{"compound": "VMnFeAl", "space_group": "#216", "method": "PET-OMat-S (machine-learned potential)", "ΔH_f [eV per atom]": -0.36}
{"compound": "Sr3NbAl2O9", "space_group": "P-3m1", "method": "BLYP", "average DOS within approximately ±0.4 eV of the Fermi level [states/eV per atom]": 0.364}
{"compound": "HfPdCuSi2", "space_group": "#119", "system": "(100) facet, film thickness 7.5 Å", "method": "PBEsol", "specific surface energy [J m⁻²]": 2.07}
{"compound": "In8Al", "system": "slab cut parallel to the (100) plane, around 10 angstroms thick, outermost indium swapped out for lead", "method": "HSE06", "electron work function [eV]": 3.72}
{"compound": "rhombohedral BaTiO3", "space_group": "R3m", "system": "Gd substituting for Ti, 1 in 7", "method": "HSE06", "calculated largest gap near E_F [eV]": 3.761, "calculated gap between the highest occupied and lowest unoccupied levels [eV]": 0.000, "net spin magnetization integrated over the cell [μ_B]": 6, "highest spin magnetic moment among all atomic sites [μ_B]": 6.831, "observed": "undoped BaTiO3 (tetragonal, P4mm): band gap = 3.2 eV"}
{"compound": "AlGa5P4As2", "space_group": "#8", "method": "SevenNet-0 (machine-learned potential)", "mean atomic volume [Å3/atom]": 21.7}
{"compound": "ordered Ge0.25Si0.75", "space_group": "#115", "system": "Sn replacing Si (site 3 of 4), substituted fraction x = 1/24", "method": "HLE17", "calculated largest gap near E_F [eV]": 1.308, "calculated gap between the highest occupied and lowest unoccupied levels [eV]": 1.308}
{"compound": "TiAl", "space_group": "#166", "system": "(0001) facet, film thickness 9.1 Å", "method": "EAM (force field)", "specific surface energy [J m⁻²]": 0.79}